| Crystal | Symmetry | Method | Result |
|---|---|---|---|
| Ti2Fe2Ru2GaAl | P-4m2 | r²SCAN | field gradient Vzz (Fe) -5.54 ×10²¹ V/m²; field gradient's asymmetry (Fe) 0.90; field gradient Vzz (Ru) 0.82 ×10²¹ V/m²; field gradient's asymmetry (Ru) 0.15; quadrupole coupling size (Ru) 9.07 MHz; highest NQR line (Ru) 2.71 MHz |
| AuSbCl6 | P-1 | r2SCAN+rVV10 | field gradient Vzz (Sb) 17.7 ×10²¹ V/m²; field gradient's asymmetry (Sb) 0.04; quadrupole coupling size (Sb) 232 MHz; highest NQR line (Sb) 69.5 MHz |
| BiIrSe | P213 | r²SCAN | field gradient Vzz (Bi) 97.7 ×10²¹ V/m²; field gradient's asymmetry (Bi) 0.00; quadrupole coupling size (Bi) 997 MHz; highest NQR line (Bi) 166 MHz; field gradient Vzz (Se) -1.34 ×10²¹ V/m²; field gradient's asymmetry (Se) 0.00 |
| BaGaSn | P-6m2 | r²SCAN | field gradient Vzz (Ba) 2.24 ×10²¹ V/m²; field gradient's asymmetry (Ba) 0.00; quadrupole coupling size (Ba) 12.8 MHz; highest NQR line (Ba) 6.40 MHz; field gradient Vzz (Ga) -1.50 ×10²¹ V/m²; field gradient's asymmetry (Ga) 0.00 |
| MgMnAu2O6 | C2/c | r2SCAN+U | field gradient Vzz (Mg) -0.56 ×10²¹ V/m²; field gradient's asymmetry (Mg) 0.48; quadrupole coupling size (Mg) 2.70 MHz; highest NQR line (Mg) 0.778 MHz; field gradient Vzz (Mn) 3.58 ×10²¹ V/m²; field gradient's asymmetry (Mn) 0.74 |
| Mn15Co4Ga | P4/mmm | r²SCAN | field gradient Vzz (Ga) 2.12 ×10²¹ V/m²; field gradient's asymmetry (Ga) 0.00; quadrupole coupling size (Ga) 8.79 MHz; highest NQR line (Ga) 4.39 MHz |
| BaCuGaF6 | C2 | r²SCAN | field gradient Vzz (Ba) -4.10 ×10²¹ V/m²; field gradient's asymmetry (Ba) 0.26; quadrupole coupling size (Ba) 23.4 MHz; highest NQR line (Ba) 11.8 MHz; field gradient Vzz (Cu) -5.01 ×10²¹ V/m²; field gradient's asymmetry (Cu) 0.40 |
| Ca2La3Ni2 | C2/m | r²SCAN | field gradient Vzz (Ca) 2.72 ×10²¹ V/m²; field gradient's asymmetry (Ca) 0.31; quadrupole coupling size (Ca) 2.68 MHz; highest NQR line (Ca) 0.570 MHz; field gradient Vzz (Ni) -2.93 ×10²¹ V/m²; field gradient's asymmetry (Ni) 0.79 |
| BaGaPaO5 | C2/c | r²SCAN | field gradient Vzz (Ba) 20.3 ×10²¹ V/m²; field gradient's asymmetry (Ba) 0.46; quadrupole coupling size (Ba) 116 MHz; highest NQR line (Ba) 60.0 MHz; field gradient Vzz (Ga) 2.13 ×10²¹ V/m²; field gradient's asymmetry (Ga) 0.79 |
| Pt6AgIn8 | R-3 | r²SCAN | field gradient Vzz (Ag) 8.27 ×10²¹ V/m²; field gradient's asymmetry (Ag) 0.00 |
| Ca3MgO4 | Cmmm | r²SCAN | field gradient Vzz (Mg) 0.27 ×10²¹ V/m²; field gradient's asymmetry (Mg) 0.23; quadrupole coupling size (Mg) 1.32 MHz; highest NQR line (Mg) 0.391 MHz |
| CsSrCrCl6 | P312 | r2SCAN+U+rVV10 | field gradient Vzz (Cs) -5.07 ×10²¹ V/m²; field gradient's asymmetry (Cs) 0.00; quadrupole coupling size (Cs) 0.420 MHz; highest NQR line (Cs) 0.090 MHz; field gradient Vzz (Sr) 4.72 ×10²¹ V/m²; field gradient's asymmetry (Sr) 0.00 |
| Ag3MnCr8S16 | R3m | r²SCAN | field gradient Vzz (Mn) 0.03 ×10²¹ V/m² |
| Bi3InTe6 | Cmc21 | r2SCAN+rVV10 | field gradient Vzz (In) -7.00 ×10²¹ V/m²; field gradient's asymmetry (In) 0.13; quadrupole coupling size (In) 131 MHz; highest NQR line (In) 21.7 MHz |
| La2Mg4CoRh | Amm2 | r²SCAN | field gradient Vzz (Co) -4.38 ×10²¹ V/m²; field gradient's asymmetry (Co) 0.47; quadrupole coupling size (Co) 44.5 MHz; highest NQR line (Co) 9.31 MHz; field gradient Vzz (Rh) 10.9 ×10²¹ V/m²; field gradient's asymmetry (Rh) 0.95 |
| Li3GdAs2 | P-3m1 | r²SCAN | field gradient Vzz (Gd) -2.01 ×10²¹ V/m²; field gradient's asymmetry (Gd) 0.00; quadrupole coupling size (Gd) 61.8 MHz; highest NQR line (Gd) 30.9 MHz; field gradient Vzz (As) 0.95 ×10²¹ V/m²; field gradient's asymmetry (As) 0.00 |
| C18H20Li2O12 | P-1 | r2SCAN+rVV10 | field gradient Vzz (Li) 0.137 ×10²¹ V/m²; field gradient's asymmetry (Li) 0.45; quadrupole coupling size (Li) 0.133 MHz; highest NQR line (Li) 0.068 MHz |
| RbYTe2O8 | C2/c | r²SCAN | field gradient Vzz (Te) 12.6 ×10²¹ V/m²; field gradient's asymmetry (Te) 0.95 |
| A15 V3Pd | - | r²SCAN | field gradient Vzz (V) 1.23 ×10²¹ V/m²; field gradient's asymmetry (V) 0.04; quadrupole coupling size (V) 1.55 MHz; highest NQR line (V) 0.332 MHz |
| PbSbO2Br | Cmcm | r²SCAN | field gradient Vzz (O) 4.51 ×10²¹ V/m²; field gradient's asymmetry (O) 0.87; quadrupole coupling size (O) 2.79 MHz; highest NQR line (O) 0.754 MHz; field gradient Vzz (Br) 3.48 ×10²¹ V/m²; field gradient's asymmetry (Br) 0.59 |
| Y2Mo2Ge2C | C2/m | r²SCAN | field gradient Vzz (Ge) 8.69 ×10²¹ V/m²; field gradient's asymmetry (Ge) 0.30; quadrupole coupling size (Ge) 41.2 MHz; highest NQR line (Ge) 6.81 MHz; field gradient Vzz (C) -3.06 ×10²¹ V/m²; field gradient's asymmetry (C) 0.48 |
| C22H28Cd3N2O14P2 | P-1 | r2SCAN+rVV10 | field gradient Vzz (N) -3.47 ×10²¹ V/m²; field gradient's asymmetry (N) 0.34; quadrupole coupling size (N) 1.71 MHz; highest NQR line (N) 1.43 MHz; field gradient Vzz (P) -1.41 ×10²¹ V/m²; field gradient's asymmetry (P) 0.13 |
| RbAl(SeO3)(SeO4) | R-3m | r²SCAN | field gradient Vzz (Al) 1.46 ×10²¹ V/m²; field gradient's asymmetry (Al) 0.00; quadrupole coupling size (Al) 5.19 MHz; highest NQR line (Al) 1.56 MHz |
| BaPdZrS3 | P21/m | r²SCAN | field gradient Vzz (Ba) -7.27 ×10²¹ V/m²; field gradient's asymmetry (Ba) 0.05; quadrupole coupling size (Ba) 41.5 MHz; highest NQR line (Ba) 20.8 MHz; field gradient Vzz (Zr) -6.28 ×10²¹ V/m²; field gradient's asymmetry (Zr) 0.69 |